With HSE06 ΔSCF on r2SCAN geometries, we obtain for the Hᵢ–Oᵢ center in ZnGaInO₄ [P2/m] (Ga and Zn ordered in rows, charge -1, atom: O with 2 Ga at 1.80 to 1.99 Å and 2 Zn at 2.13 to 2.20 Å, 2.3 Å from the defect) (remark: such values missed their lab check) an O 1s core-level shift relative to the same site in the perfect crystal of -1.29 eV and an O 1s core-level binding energy shift relative to the average over O sites in the perfect crystal of -1.02 eV.